Relaxed structures from a DFT study of a neutral Ge atom on Si's site in H-covered 3C-SiC(001)-2×1

They can include metastable forms and reference structures, such as a clean host or a free molecule. Learned potentials proposed many of the starting structures, and made any amorphous part.

A slab (C112GeH32Si111), relaxed in r2SCAN+rVV10 with the first 48 atoms held:
256
Lattice="12.311 0 0 0 12.311 0 0 0 30" pbc="T T F"
H 0.355 1.539 6
H 2.723 1.539 6
H 6.511 1.539 6
H 8.878 1.539 6
H 0.355 4.617 6
H 2.723 4.617 6
H 6.511 4.617 6
H 8.878 4.617 6
H 0.355 7.694 6
H 2.723 7.694 6
H 6.511 7.694 6
H 8.878 7.694 6
H 0.355 10.772 6
H 2.723 10.772 6
H 6.511 10.772 6
H 8.878 10.772 6
C 0.739 1.539 7.01
C 2.339 1.539 7.01
C 6.894 1.539 7.01
C 8.494 1.539 7.01
C 0.739 4.617 7.01
C 2.339 4.617 7.01
C 6.894 4.617 7.01
C 8.494 4.617 7.01
C 0.739 7.694 7.01
C 2.339 7.694 7.01
C 6.894 7.694 7.01
C 8.494 7.694 7.01
C 0.739 10.772 7.01
C 2.339 10.772 7.01
C 6.894 10.772 7.01
C 8.494 10.772 7.01
Si 0 0 7.913
Si 3.078 0 7.913
Si 6.156 0 7.913
Si 9.233 0 7.913
Si 0 3.078 7.913
Si 3.078 3.078 7.913
Si 6.156 3.078 7.913
Si 9.233 3.078 7.913
Si 0 6.156 7.913
Si 3.078 6.156 7.913
Si 6.156 6.156 7.913
Si 9.233 6.156 7.913
Si 0 9.233 7.913
Si 3.078 9.233 7.913
Si 6.156 9.233 7.913
Si 9.233 9.233 7.913
C 4.617 0 8.925
C 10.772 0 8.925
C 4.617 3.078 8.925
C 10.772 3.078 8.925
C 4.617 6.156 8.925
C 10.772 6.156 8.925
C 4.617 9.233 8.925
C 10.772 9.233 8.925
C 1.539 0 9.146
C 7.694 0 9.146
C 1.539 3.078 9.146
C 7.694 3.078 9.146
C 1.539 6.155 9.146
C 7.694 6.155 9.146
C 1.539 9.233 9.146
C 7.694 9.233 9.146
Si 4.617 1.539 10.098
Si 10.772 1.539 10.098
Si 4.617 4.617 10.098
Si 10.772 4.617 10.098
Si 4.617 7.694 10.098
Si 10.772 7.694 10.098
Si 4.617 10.772 10.098
Si 10.772 10.772 10.098
Si 1.539 1.539 10.155
Si 7.694 1.539 10.155
Si 1.539 4.617 10.156
Si 7.694 4.617 10.156
Si 1.539 7.694 10.155
Si 7.694 7.694 10.155
Si 1.539 10.772 10.155
Si 7.694 10.772 10.155
C 3.108 1.539 11.212
C 6.125 1.539 11.212
C 9.264 1.539 11.211
C 12.281 1.539 11.211
C 3.108 4.617 11.212
C 6.125 4.617 11.212
C 9.263 4.617 11.212
C 12.281 4.617 11.211
C 3.108 7.694 11.212
C 6.125 7.694 11.212
C 9.263 7.694 11.212
C 12.281 7.694 11.212
C 3.108 10.772 11.212
C 6.125 10.772 11.212
C 9.264 10.772 11.211
C 12.281 10.772 11.211
Si 3.099 0 12.298
Si 6.134 0 12.298
Si 9.255 0 12.298
Si 12.29 0 12.298
Si 3.099 3.078 12.298
Si 6.134 3.078 12.298
Si 9.255 3.078 12.298
Si 12.289 3.078 12.298
Si 3.099 6.156 12.299
Si 6.134 6.156 12.298
Si 9.255 6.156 12.298
Si 12.29 6.155 12.298
Si 3.099 9.233 12.298
Si 6.134 9.233 12.298
Si 9.255 9.233 12.298
Si 12.29 9.233 12.298
C 1.539 0 13.37
C 4.617 0 13.404
C 7.695 0 13.37
C 10.773 0 13.404
C 1.539 3.078 13.37
C 4.617 3.078 13.405
C 7.694 3.078 13.37
C 10.772 3.078 13.404
C 1.539 6.156 13.37
C 4.617 6.156 13.405
C 7.694 6.156 13.371
C 10.772 6.155 13.404
C 1.539 9.233 13.37
C 4.617 9.233 13.405
C 7.694 9.233 13.37
C 10.772 9.233 13.404
Si 1.539 1.539 14.469
Si 4.617 1.539 14.48
Si 7.695 1.539 14.469
Si 10.773 1.539 14.48
Si 1.539 4.617 14.47
Si 4.617 4.617 14.481
Si 7.694 4.617 14.47
Si 10.772 4.617 14.481
Si 1.539 7.694 14.47
Si 4.617 7.694 14.482
Si 7.694 7.694 14.47
Si 10.772 7.694 14.481
Si 1.539 10.772 14.469
Si 4.617 10.772 14.48
Si 7.695 10.772 14.469
Si 10.773 10.772 14.48
C 3.079 1.539 15.563
C 6.153 1.539 15.564
C 9.236 1.539 15.563
C 12.309 1.539 15.564
C 3.08 4.617 15.565
C 6.153 4.617 15.565
C 9.235 4.617 15.565
C 12.308 4.617 15.564
C 3.08 7.694 15.565
C 6.153 7.694 15.565
C 9.235 7.694 15.565
C 12.308 7.694 15.565
C 3.079 10.772 15.563
C 6.154 10.772 15.564
C 9.236 10.772 15.563
C 12.309 10.772 15.564
Si 9.246 0 16.65
Si 3.089 0 16.65
Si 6.145 0 16.65
Si 12.3 0 16.651
Si 3.089 3.077 16.651
Si 6.144 3.078 16.652
Si 9.245 3.077 16.651
Si 12.3 3.078 16.652
Si 3.09 6.155 16.654
Si 6.143 6.156 16.655
Si 9.242 6.155 16.654
Si 12.299 6.156 16.652
Si 3.089 9.234 16.651
Si 6.145 9.233 16.652
Si 9.245 9.234 16.651
Si 12.3 9.233 16.652
C 1.539 0 17.715
C 7.696 0 17.712
C 1.539 3.078 17.715
C 7.696 3.077 17.715
C 1.538 6.155 17.716
C 7.692 6.156 17.721
C 1.539 9.233 17.715
C 7.696 9.234 17.715
C 4.616 0 17.765
C 10.773 0 17.766
C 4.616 3.076 17.766
C 10.772 3.077 17.767
C 4.617 6.156 17.772
C 10.771 6.156 17.769
C 4.616 9.235 17.766
C 10.772 9.234 17.767
Si 1.54 1.539 18.782
Si 7.696 1.537 18.78
Si 1.538 4.616 18.782
Si 7.69 4.614 18.785
Si 1.538 7.695 18.782
Si 7.69 7.697 18.785
Si 1.54 10.772 18.782
Si 7.696 10.774 18.78
Si 4.617 1.537 18.874
Si 10.773 1.538 18.875
Si 4.617 4.614 18.879
Si 10.771 4.615 18.876
Si 4.617 7.697 18.879
Si 10.772 7.696 18.876
Si 4.617 10.774 18.874
Si 10.773 10.773 18.875
C 0.021 1.538 19.919
C 3.059 1.539 19.919
C 6.177 1.53 19.914
C 9.215 1.538 19.918
C 0.018 4.616 19.92
C 3.057 4.616 19.92
C 6.173 4.582 19.912
C 9.212 4.616 19.923
C 0.018 7.695 19.92
C 3.056 7.695 19.92
C 6.173 7.729 19.912
C 9.212 7.695 19.924
C 0.021 10.772 19.919
C 3.059 10.772 19.919
C 6.177 10.781 19.914
C 9.215 10.773 19.918
Si 0.349 0 20.956
Si 2.73 0 20.956
Si 6.505 0 20.954
Si 8.887 0 20.956
Si 0.348 3.077 20.956
Si 2.73 3.077 20.956
Si 6.502 3.06 20.953
Si 8.884 3.073 20.959
Si 0.349 6.155 20.955
Si 2.728 6.156 20.954
Si 8.929 6.155 20.961
Si 0.348 9.234 20.956
Si 2.73 9.234 20.956
Si 8.884 9.238 20.959
Si 6.502 9.252 20.953
Ge 6.522 6.156 21.056
H 3.441 0 22.26
H 5.791 0 22.257
H 9.601 0 22.258
H 11.949 0 22.26
H 3.44 3.078 22.261
H 5.789 3.06 22.258
H 9.6 3.073 22.261
H 11.947 3.076 22.261
H 3.428 6.156 22.264
H 9.648 6.155 22.258
H 11.955 6.155 22.262
H 3.44 9.233 22.261
H 9.6 9.238 22.26
H 11.948 9.234 22.26
H 5.789 9.25 22.258
H 5.72 6.155 22.353

A slab (C112GeH32Si111), relaxed in r2SCAN+rVV10 with the first 48 atoms held:
256
Lattice="12.311 0 0 0 12.311 0 0 0 30" pbc="T T F"
H 0.355 1.539 6
H 2.723 1.539 6
H 6.511 1.539 6
H 8.878 1.539 6
H 0.355 4.617 6
H 2.723 4.617 6
H 6.511 4.617 6
H 8.878 4.617 6
H 0.355 7.694 6
H 2.723 7.694 6
H 6.511 7.694 6
H 8.878 7.694 6
H 0.355 10.772 6
H 2.723 10.772 6
H 6.511 10.772 6
H 8.878 10.772 6
C 0.739 1.539 7.01
C 2.339 1.539 7.01
C 6.894 1.539 7.01
C 8.494 1.539 7.01
C 0.739 4.617 7.01
C 2.339 4.617 7.01
C 6.894 4.617 7.01
C 8.494 4.617 7.01
C 0.739 7.694 7.01
C 2.339 7.694 7.01
C 6.894 7.694 7.01
C 8.494 7.694 7.01
C 0.739 10.772 7.01
C 2.339 10.772 7.01
C 6.894 10.772 7.01
C 8.494 10.772 7.01
Si 0 0 7.913
Si 3.078 0 7.913
Si 6.156 0 7.913
Si 9.233 0 7.913
Si 0 3.078 7.913
Si 3.078 3.078 7.913
Si 6.156 3.078 7.913
Si 9.233 3.078 7.913
Si 0 6.156 7.913
Si 3.078 6.156 7.913
Si 6.156 6.156 7.913
Si 9.233 6.156 7.913
Si 0 9.233 7.913
Si 3.078 9.233 7.913
Si 6.156 9.233 7.913
Si 9.233 9.233 7.913
C 4.617 0 8.925
C 10.772 0 8.925
C 4.617 3.078 8.925
C 10.772 3.078 8.925
C 4.617 6.155 8.925
C 10.772 6.155 8.925
C 4.617 9.233 8.925
C 10.772 9.233 8.925
C 1.539 0 9.146
C 7.694 0 9.146
C 1.539 3.078 9.146
C 7.694 3.078 9.146
C 1.539 6.155 9.146
C 7.694 6.155 9.146
C 1.539 9.233 9.146
C 7.694 9.233 9.146
Si 4.617 1.539 10.098
Si 10.772 1.539 10.098
Si 4.617 4.617 10.098
Si 10.772 4.617 10.098
Si 4.617 7.694 10.098
Si 10.772 7.694 10.098
Si 4.617 10.772 10.098
Si 10.772 10.772 10.097
Si 1.539 1.539 10.156
Si 7.695 1.539 10.156
Si 1.539 4.617 10.156
Si 7.694 4.617 10.156
Si 1.539 7.694 10.156
Si 7.694 7.694 10.156
Si 1.539 10.772 10.155
Si 7.695 10.772 10.155
C 3.108 1.539 11.212
C 6.125 1.539 11.212
C 9.264 1.539 11.212
C 12.281 1.539 11.212
C 3.108 4.617 11.212
C 6.125 4.617 11.212
C 9.264 4.617 11.212
C 12.281 4.617 11.212
C 3.108 7.694 11.212
C 6.125 7.694 11.212
C 9.264 7.694 11.212
C 12.281 7.694 11.212
C 3.108 10.772 11.211
C 6.125 10.772 11.211
C 9.264 10.772 11.211
C 12.28 10.772 11.211
Si 3.099 0 12.298
Si 6.134 0 12.298
Si 9.256 0 12.298
Si 12.289 0 12.298
Si 3.099 3.078 12.299
Si 6.134 3.078 12.299
Si 9.255 3.078 12.299
Si 12.289 3.078 12.299
Si 3.099 6.155 12.299
Si 6.134 6.155 12.299
Si 9.255 6.155 12.299
Si 12.289 6.155 12.299
Si 3.099 9.234 12.298
Si 6.134 9.234 12.298
Si 9.256 9.234 12.298
Si 12.289 9.234 12.298
C 1.538 -0.001 13.368
C 4.617 -0.001 13.404
C 7.696 -0.001 13.368
C 10.772 0 13.405
C 1.539 3.078 13.371
C 4.617 3.078 13.405
C 7.695 3.078 13.371
C 10.772 3.078 13.405
C 1.539 6.155 13.371
C 4.617 6.155 13.405
C 7.695 6.156 13.371
C 10.772 6.155 13.405
C 1.538 9.234 13.368
C 4.617 9.234 13.403
C 7.696 9.234 13.368
C 10.772 9.233 13.405
Si 1.537 1.537 14.468
Si 4.617 1.538 14.481
Si 7.696 1.537 14.468
Si 10.772 1.54 14.483
Si 1.539 4.617 14.472
Si 4.617 4.617 14.483
Si 7.695 4.617 14.472
Si 10.772 4.617 14.483
Si 1.537 7.697 14.468
Si 4.617 7.696 14.481
Si 7.696 7.697 14.468
Si 10.772 7.694 14.483
Si 1.539 10.772 14.47
Si 4.617 10.772 14.481
Si 7.695 10.772 14.47
Si 10.772 10.772 14.482
C 3.076 1.534 15.559
C 6.157 1.534 15.559
C 9.235 1.54 15.566
C 12.309 1.54 15.566
C 3.08 4.617 15.567
C 6.153 4.617 15.567
C 9.235 4.617 15.566
C 12.309 4.617 15.566
C 3.076 7.699 15.559
C 6.157 7.699 15.559
C 9.235 7.694 15.566
C 12.309 7.694 15.566
C 3.08 10.772 15.564
C 6.154 10.772 15.564
C 9.235 10.772 15.565
C 12.309 10.772 15.565
Si 3.084 3.07 16.647
Si 6.149 3.07 16.647
Si 3.084 6.163 16.647
Si 6.149 6.163 16.647
Si 3.088 -0.001 16.653
Si 6.145 -0.001 16.653
Si 9.244 0 16.653
Si 12.3 0 16.653
Si 9.244 3.079 16.656
Si 12.3 3.079 16.655
Si 9.244 6.155 16.656
Si 12.3 6.155 16.655
Si 3.089 9.234 16.653
Si 6.145 9.234 16.653
Si 9.244 9.233 16.653
Si 12.3 9.233 16.653
C 1.539 0.001 17.717
C 7.694 0.001 17.717
C 4.617 3.026 17.737
C 1.54 3.08 17.721
C 7.694 3.08 17.722
C 1.54 6.153 17.721
C 4.617 6.207 17.737
C 7.694 6.154 17.722
C 1.539 9.233 17.717
C 7.694 9.233 17.717
C 10.772 -0.001 17.766
C 10.772 3.078 17.77
C 10.772 6.155 17.77
C 4.617 9.239 17.769
C 10.772 9.234 17.766
C 4.617 12.305 17.769
Si 1.538 1.54 18.787
Si 7.695 1.54 18.788
Si 1.526 4.617 18.797
Si 7.708 4.617 18.797
Si 1.538 7.694 18.787
Si 7.695 7.694 18.788
Si 1.539 10.772 18.784
Si 7.694 10.772 18.784
Si 4.617 1.527 18.88
Si 10.772 1.537 18.876
Ge 4.617 4.617 18.898
Si 10.772 4.617 18.883
Si 4.617 7.706 18.88
Si 10.772 7.697 18.876
Si 4.617 10.772 18.878
Si 10.772 10.772 18.876
C 0.017 1.537 19.92
C 3.056 1.541 19.926
C 6.177 1.541 19.926
C 9.217 1.537 19.92
C 0.011 4.617 19.932
C 9.223 4.617 19.932
C 0.017 7.697 19.92
C 3.056 7.692 19.926
C 6.177 7.692 19.926
C 9.217 7.697 19.92
C 0.019 10.772 19.919
C 3.058 10.772 19.921
C 6.176 10.772 19.921
C 9.214 10.772 19.919
C 3 4.617 19.977
C 6.233 4.617 19.977
Si 0.332 3.071 20.967
Si 2.708 3.063 20.987
Si 6.525 3.063 20.987
Si 8.902 3.071 20.967
Si 0.331 6.163 20.967
Si 2.708 6.17 20.987
Si 6.525 6.17 20.987
Si 8.902 6.163 20.967
Si 0.346 9.235 20.958
Si 2.728 9.235 20.96
Si 6.505 9.235 20.96
Si 8.887 9.235 20.958
Si 0.346 12.31 20.958
Si 2.728 12.31 20.959
Si 6.505 12.31 20.96
Si 8.887 12.31 20.958
H 3.426 3.052 22.288
H 5.808 3.052 22.288
H 9.625 3.067 22.264
H 11.92 3.067 22.264
H 3.426 6.181 22.288
H 5.808 6.181 22.288
H 9.625 6.166 22.264
H 11.92 6.166 22.264
H 3.44 9.237 22.264
H 5.794 9.236 22.264
H 9.6 9.236 22.261
H 11.945 9.236 22.261
H 3.439 12.308 22.264
H 5.793 12.308 22.263
H 9.6 12.309 22.261
H 11.945 12.308 22.261

A slab (C112GeH32Si111), relaxed in r2SCAN+rVV10 with the first 48 atoms held:
256
Lattice="12.311 0 0 0 12.311 0 0 0 30" pbc="T T F"
H 0.355 1.539 6
H 2.723 1.539 6
H 6.511 1.539 6
H 8.878 1.539 6
H 0.355 4.617 6
H 2.723 4.617 6
H 6.511 4.617 6
H 8.878 4.617 6
H 0.355 7.694 6
H 2.723 7.694 6
H 6.511 7.694 6
H 8.878 7.694 6
H 0.355 10.772 6
H 2.723 10.772 6
H 6.511 10.772 6
H 8.878 10.772 6
C 0.739 1.539 7.01
C 2.339 1.539 7.01
C 6.894 1.539 7.01
C 8.494 1.539 7.01
C 0.739 4.617 7.01
C 2.339 4.617 7.01
C 6.894 4.617 7.01
C 8.494 4.617 7.01
C 0.739 7.694 7.01
C 2.339 7.694 7.01
C 6.894 7.694 7.01
C 8.494 7.694 7.01
C 0.739 10.772 7.01
C 2.339 10.772 7.01
C 6.894 10.772 7.01
C 8.494 10.772 7.01
Si 0 0 7.913
Si 3.078 0 7.913
Si 6.156 0 7.913
Si 9.233 0 7.913
Si 0 3.078 7.913
Si 3.078 3.078 7.913
Si 6.156 3.078 7.913
Si 9.233 3.078 7.913
Si 0 6.156 7.913
Si 3.078 6.156 7.913
Si 6.156 6.156 7.913
Si 9.233 6.156 7.913
Si 0 9.233 7.913
Si 3.078 9.233 7.913
Si 6.156 9.233 7.913
Si 9.233 9.233 7.913
C 4.617 0 8.926
C 10.772 0 8.925
C 4.617 3.078 8.926
C 10.772 3.078 8.926
C 4.617 6.155 8.926
C 10.772 6.155 8.926
C 4.617 9.233 8.926
C 10.772 9.233 8.926
C 1.539 0 9.146
C 7.694 0 9.146
C 1.539 3.078 9.146
C 7.694 3.078 9.146
C 1.539 6.155 9.146
C 7.695 6.155 9.146
C 1.539 9.233 9.146
C 7.695 9.233 9.146
Si 4.616 1.539 10.099
Si 10.772 1.539 10.098
Si 4.617 4.617 10.099
Si 10.772 4.617 10.099
Si 4.616 7.694 10.099
Si 10.772 7.694 10.098
Si 4.616 10.772 10.098
Si 10.773 10.772 10.098
Si 1.539 1.539 10.156
Si 7.694 1.539 10.156
Si 1.539 4.616 10.156
Si 7.694 4.617 10.156
Si 1.539 7.694 10.156
Si 7.694 7.694 10.156
Si 1.539 10.772 10.154
Si 7.694 10.772 10.155
C 3.108 1.539 11.212
C 6.125 1.539 11.212
C 9.264 1.539 11.212
C 12.281 1.539 11.212
C 3.108 4.617 11.212
C 6.125 4.617 11.213
C 9.264 4.617 11.212
C 12.281 4.616 11.212
C 3.108 7.694 11.212
C 6.125 7.694 11.212
C 9.264 7.694 11.212
C 12.281 7.694 11.212
C 3.107 10.772 11.211
C 6.125 10.772 11.211
C 9.264 10.772 11.211
C 12.282 10.772 11.211
Si 3.098 -0.001 12.298
Si 6.134 -0.001 12.298
Si 9.255 -0.001 12.298
Si 12.291 -0.001 12.298
Si 3.099 3.078 12.299
Si 6.134 3.078 12.299
Si 9.255 3.078 12.299
Si 12.29 3.078 12.3
Si 3.098 6.155 12.3
Si 6.134 6.156 12.3
Si 9.255 6.155 12.3
Si 12.29 6.155 12.299
Si 3.098 9.234 12.298
Si 6.133 9.234 12.298
Si 9.255 9.233 12.298
Si 12.291 9.234 12.298
C 1.538 0 13.372
C 4.615 -0.001 13.403
C 7.695 -0.001 13.37
C 1.539 3.078 13.372
C 4.616 3.078 13.406
C 7.694 3.078 13.371
C 10.772 3.078 13.405
C 1.539 6.155 13.373
C 4.616 6.156 13.405
C 7.694 6.155 13.372
C 10.773 6.155 13.405
C 1.539 9.233 13.372
C 4.615 9.234 13.403
C 7.694 9.234 13.369
C 10.774 9.234 13.403
C 10.774 12.309 13.402
Si 1.538 1.54 14.473
Si 4.614 1.536 14.479
Si 7.694 1.537 14.469
Si 10.774 1.536 14.479
Si 1.539 4.617 14.473
Si 4.616 4.617 14.483
Si 7.694 4.616 14.472
Si 10.772 4.617 14.483
Si 1.539 7.694 14.473
Si 4.614 7.697 14.479
Si 7.694 7.696 14.469
Si 10.774 7.697 14.479
Si 1.539 10.772 14.472
Si 4.615 10.772 14.481
Si 7.694 10.772 14.47
Si 10.773 10.772 14.481
C 3.08 1.539 15.567
C 6.149 1.534 15.559
C 9.239 1.534 15.559
C 12.307 1.539 15.567
C 3.08 4.616 15.568
C 6.153 4.617 15.568
C 9.235 4.617 15.568
C 12.308 4.617 15.567
C 3.081 7.694 15.567
C 6.149 7.7 15.559
C 9.239 7.7 15.559
C 12.308 7.694 15.567
C 3.08 10.772 15.567
C 6.152 10.772 15.564
C 9.237 10.772 15.564
C 12.308 10.772 15.567
Si 6.139 3.069 16.646
Si 9.249 3.069 16.646
Si 6.139 6.164 16.646
Si 9.249 6.164 16.646
Si 3.089 0.001 16.655
Si 12.299 0 16.655
Si 3.09 3.078 16.657
Si 12.298 3.078 16.656
Si 3.09 6.155 16.657
Si 12.299 6.155 16.656
Si 3.089 9.233 16.655
Si 6.144 9.235 16.653
Si 9.244 9.235 16.653
Si 12.3 9.233 16.655
Si 6.144 12.309 16.652
Si 9.245 12.309 16.652
C 1.539 0 17.718
C 7.694 3.024 17.684
C 1.538 3.077 17.718
C 1.539 6.156 17.717
C 7.694 6.209 17.683
C 1.538 9.233 17.718
C 7.694 9.24 17.716
C 7.694 12.304 17.716
C 4.617 0.001 17.77
C 10.771 0.001 17.77
C 4.62 3.08 17.775
C 10.768 3.08 17.775
C 4.62 6.154 17.775
C 10.769 6.154 17.775
C 4.617 9.233 17.77
C 10.771 9.233 17.77
Si 1.539 1.539 18.786
Si 7.694 1.524 18.787
Si 1.538 4.617 18.784
Ge 7.694 4.616 18.796
Si 1.539 7.694 18.786
Si 7.694 7.709 18.787
Si 1.539 10.772 18.785
Si 7.694 10.772 18.784
Si 4.619 1.539 18.882
Si 10.77 1.539 18.882
Si 4.607 4.617 18.893
Si 10.781 4.616 18.893
Si 4.618 7.695 18.882
Si 10.77 7.694 18.882
Si 4.617 10.772 18.879
Si 10.771 10.772 18.879
C 0.019 1.539 19.923
C 3.058 1.539 19.923
C 6.177 1.538 19.927
C 9.211 1.538 19.927
C 0.03 4.617 19.922
C 3.047 4.617 19.922
C 0.019 7.694 19.923
C 3.058 7.694 19.923
C 6.177 7.695 19.927
C 9.211 7.695 19.927
C 0.019 10.772 19.922
C 3.058 10.772 19.922
C 6.176 10.772 19.922
C 9.213 10.772 19.921
C 6.119 4.617 20.001
C 9.268 4.616 20
Si 0.347 0 20.96
Si 2.729 0 20.96
Si 0.348 3.078 20.961
Si 2.728 3.078 20.961
Si 6.498 3.063 20.993
Si 8.891 3.063 20.993
Si 0.348 6.156 20.961
Si 2.729 6.155 20.961
Si 6.498 6.171 20.993
Si 8.89 6.17 20.993
Si 0.348 9.234 20.96
Si 2.729 9.234 20.96
Si 6.503 9.237 20.962
Si 8.886 9.236 20.962
Si 6.503 12.308 20.962
Si 8.885 12.308 20.962
H 3.441 0.001 22.264
H 11.949 0.001 22.265
H 5.804 3.009 22.307
H 9.585 3.01 22.307
H 3.448 3.08 22.26
H 11.941 3.084 22.261
H 3.448 6.151 22.26
H 5.806 6.224 22.308
H 9.583 6.223 22.307
H 11.94 6.151 22.261
H 3.439 9.233 22.264
H 5.791 9.24 22.265
H 9.597 9.239 22.266
H 11.949 9.233 22.265
H 5.791 12.306 22.265
H 9.597 12.305 22.266

A slab (C112GeH32Si111), relaxed in r2SCAN+rVV10 with the first 48 atoms held:
256
Lattice="12.311 0 0 0 12.311 0 0 0 30" pbc="T T F"
H 0.355 1.539 6
H 2.723 1.539 6
H 6.511 1.539 6
H 8.878 1.539 6
H 0.355 4.617 6
H 2.723 4.617 6
H 6.511 4.617 6
H 8.878 4.617 6
H 0.355 7.694 6
H 2.723 7.694 6
H 6.511 7.694 6
H 8.878 7.694 6
H 0.355 10.772 6
H 2.723 10.772 6
H 6.511 10.772 6
H 8.878 10.772 6
C 0.739 1.539 7.01
C 2.339 1.539 7.01
C 6.894 1.539 7.01
C 8.494 1.539 7.01
C 0.739 4.617 7.01
C 2.339 4.617 7.01
C 6.894 4.617 7.01
C 8.494 4.617 7.01
C 0.739 7.694 7.01
C 2.339 7.694 7.01
C 6.894 7.694 7.01
C 8.494 7.694 7.01
C 0.739 10.772 7.01
C 2.339 10.772 7.01
C 6.894 10.772 7.01
C 8.494 10.772 7.01
Si 0 0 7.913
Si 3.078 0 7.913
Si 6.156 0 7.913
Si 9.233 0 7.913
Si 0 3.078 7.913
Si 3.078 3.078 7.913
Si 6.156 3.078 7.913
Si 9.233 3.078 7.913
Si 0 6.156 7.913
Si 3.078 6.156 7.913
Si 6.156 6.156 7.913
Si 9.233 6.156 7.913
Si 0 9.233 7.913
Si 3.078 9.233 7.913
Si 6.156 9.233 7.913
Si 9.233 9.233 7.913
C 4.617 0 8.927
C 10.772 0 8.927
C 4.615 3.073 8.922
C 10.772 3.078 8.927
C 4.616 6.155 8.927
C 10.772 6.155 8.928
C 4.615 9.238 8.922
C 10.772 9.233 8.928
C 1.539 0 9.147
C 7.695 0 9.146
C 1.539 3.078 9.147
C 7.7 3.073 9.142
C 1.538 6.155 9.147
C 7.693 6.155 9.149
C 1.539 9.233 9.148
C 7.7 9.239 9.142
Si 4.617 1.537 10.101
Si 10.772 1.539 10.101
Si 4.61 4.608 10.091
Si 7.699 4.608 10.149
Si 10.772 4.617 10.101
Si 4.61 7.703 10.091
Si 7.7 7.703 10.149
Si 10.772 7.694 10.101
Si 4.617 10.774 10.1
Si 10.773 10.772 10.101
Si 1.539 1.539 10.158
Si 7.696 1.537 10.157
Si 1.538 4.617 10.158
Si 1.538 7.694 10.158
Si 1.539 10.772 10.158
Si 7.696 10.774 10.157
C 3.108 1.539 11.216
C 6.126 1.531 11.215
C 9.264 1.539 11.216
C 12.281 1.539 11.216
C 3.108 4.618 11.216
C 6.125 4.562 11.177
C 9.263 4.617 11.217
C 12.28 4.617 11.216
C 3.108 7.694 11.217
C 6.126 7.749 11.177
C 9.263 7.694 11.217
C 12.281 7.694 11.216
C 3.108 10.772 11.216
C 6.126 10.779 11.215
C 9.264 10.772 11.216
C 12.281 10.772 11.216
Si 3.099 0 12.304
Si 6.135 0 12.304
Si 9.255 0 12.304
Si 12.29 0 12.303
Si 3.099 3.078 12.304
Si 6.134 3.064 12.302
Si 9.255 3.078 12.304
Si 12.289 3.078 12.304
Si 3.083 6.156 12.308
Ge 6.133 6.156 12.306
Si 9.268 6.155 12.308
Si 12.29 6.155 12.306
Si 3.099 9.233 12.304
Si 6.134 9.247 12.302
Si 9.255 9.233 12.304
Si 12.29 9.233 12.304
C 1.539 0 13.377
C 4.617 0 13.411
C 7.695 0 13.378
C 10.772 0 13.411
C 1.539 3.078 13.377
C 4.617 3.078 13.411
C 7.694 3.078 13.377
C 10.772 3.078 13.411
C 1.53 6.156 13.38
C 7.749 6.155 13.418
C 10.779 6.155 13.414
C 1.539 9.233 13.377
C 4.616 9.232 13.411
C 7.694 9.233 13.377
C 10.772 9.233 13.411
C 4.559 6.156 13.452
Si 1.538 1.539 14.478
Si 4.616 1.538 14.489
Si 7.695 1.538 14.479
Si 10.773 1.539 14.488
Si 1.536 4.616 14.48
Si 4.606 4.611 14.5
Si 7.704 4.611 14.489
Si 10.774 4.616 14.491
Si 1.536 7.696 14.481
Si 4.606 7.7 14.501
Si 7.704 7.7 14.489
Si 10.774 7.695 14.491
Si 1.539 10.772 14.478
Si 4.616 10.773 14.489
Si 7.695 10.772 14.479
Si 10.773 10.772 14.488
C 3.079 1.538 15.573
C 6.153 1.539 15.573
C 9.236 1.539 15.573
C 12.308 1.539 15.573
C 3.073 4.612 15.582
C 6.152 4.617 15.572
C 9.242 4.612 15.581
C 12.308 4.615 15.576
C 3.073 7.699 15.582
C 6.153 7.695 15.573
C 9.242 7.699 15.581
C 12.308 7.696 15.576
C 3.079 10.773 15.574
C 6.153 10.773 15.573
C 9.237 10.772 15.574
C 12.309 10.772 15.573
Si 3.088 0 16.662
Si 6.144 0 16.661
Si 9.245 0 16.662
Si 12.3 0 16.662
Si 3.085 3.075 16.666
Si 6.144 3.077 16.662
Si 9.247 3.075 16.666
Si 12.3 3.076 16.664
Si 3.086 6.156 16.665
Si 6.144 6.156 16.661
Si 9.247 6.155 16.665
Si 12.3 6.156 16.663
Si 3.085 9.236 16.666
Si 6.144 9.234 16.662
Si 9.247 9.236 16.666
Si 12.3 9.235 16.664
C 1.538 0 17.727
C 7.694 0 17.725
C 1.536 3.075 17.73
C 7.694 3.077 17.726
C 1.537 6.156 17.728
C 7.694 6.155 17.725
C 1.537 9.236 17.73
C 7.694 9.234 17.726
C 4.616 0 17.777
C 10.772 0 17.778
C 4.616 3.077 17.777
C 10.773 3.076 17.781
C 4.616 6.156 17.777
C 10.773 6.155 17.78
C 4.616 9.235 17.778
C 10.773 9.236 17.781
Si 1.538 1.537 18.796
Si 7.694 1.538 18.793
Si 1.537 4.616 18.795
Si 7.694 4.616 18.792
Si 1.538 7.695 18.795
Si 7.694 7.695 18.792
Si 1.538 10.774 18.796
Si 7.694 10.773 18.793
Si 4.616 1.538 18.887
Si 10.773 1.538 18.889
Si 4.616 4.616 18.886
Si 10.772 4.616 18.888
Si 4.616 7.695 18.886
Si 10.773 7.695 18.888
Si 4.616 10.773 18.887
Si 10.772 10.773 18.889
C 0.019 1.537 19.934
C 3.058 1.538 19.931
C 6.175 1.539 19.93
C 9.213 1.538 19.93
C 0.019 4.617 19.933
C 3.058 4.616 19.93
C 6.175 4.616 19.929
C 9.213 4.616 19.93
C 0.019 7.695 19.932
C 3.058 7.695 19.93
C 6.175 7.695 19.929
C 9.213 7.695 19.93
C 0.019 10.773 19.933
C 3.058 10.773 19.931
C 6.175 10.773 19.93
C 9.213 10.773 19.93
Si 0.348 0 20.972
Si 2.73 0 20.969
Si 6.503 0 20.968
Si 8.885 0 20.969
Si 0.348 3.077 20.97
Si 2.73 3.078 20.968
Si 6.503 3.078 20.967
Si 8.885 3.077 20.967
Si 0.348 6.156 20.97
Si 2.73 6.156 20.968
Si 6.503 6.156 20.967
Si 8.884 6.156 20.967
Si 0.348 9.234 20.97
Si 2.73 9.234 20.968
Si 6.503 9.233 20.967
Si 8.885 9.233 20.967
H 3.444 0.002 22.272
H 5.792 0.001 22.272
H 9.597 -0.001 22.272
H 11.951 0.002 22.278
H 3.442 3.075 22.271
H 5.792 3.078 22.272
H 9.595 3.078 22.272
H 11.95 3.079 22.275
H 3.442 6.155 22.272
H 5.793 6.157 22.272
H 9.595 6.155 22.271
H 11.949 6.156 22.274
H 3.441 9.232 22.272
H 5.792 9.234 22.271
H 9.596 9.233 22.272
H 11.95 9.233 22.275
